AgZnGaF6 (P-31c); DFT-r2SCAN; E_hull: 20 meV per atom; cohesive energy per atom: 3.79 eV per atom; crystallographic density Dx: 4.85 g/cm3
K2BaCr2O8 (R-3m); DFT-r2SCAN; E_hull: 0.0 meV per atom; cohesive energy per atom: 4.94 eV per atom; crystallographic density Dx: 3.68 g/cm3; vs measured: density = 3.65 g/cm³
NaUO2(BO3) (Pbcm); DFT-r2SCAN; E_hull: 0.0 meV per atom; cohesive energy per atom: 6.27 eV per atom; crystallographic density Dx: 5.49 g/cm3; formation energy E_f calculated with spin–orbit coupling (SOC): -2.926 eV per atom; vs measured: density = 5.5 g/cm³ (orthorhombic, X-ray)
C6H8N2NiO4S (Cmcm); r²SCAN+rVV10; E_hull: 160 meV per atom; cohesive energy per atom: 4.78 eV per atom; crystallographic density Dx: 2.34 g/cm3
Ba2CuSi2O7 (P-421m); DFT-r2SCAN; E_hull: 25 meV per atom; cohesive energy per atom: 5.90 eV per atom; crystallographic density Dx: 4.59 g/cm3
NaYNiWO6 (P21); r²SCAN+U; E_hull: 8 meV per atom; crystallographic density Dx: 6.60 g/cm3
barium strontium molybdenum oxide Ba2SrMoO6 (C2/m); DFT-r2SCAN; E_hull: 0.0 meV per atom; cohesive energy per atom: 5.72 eV per atom; crystallographic density Dx: 5.84 g/cm3
BaAu2GeSe3S (P1); r²SCAN+rVV10; E_hull: 25 meV per atom; cohesive energy per atom: 3.93 eV per atom; crystallographic density Dx: 6.76 g/cm3; formation energy E_f calculated with spin–orbit coupling (SOC): -0.780 eV per atom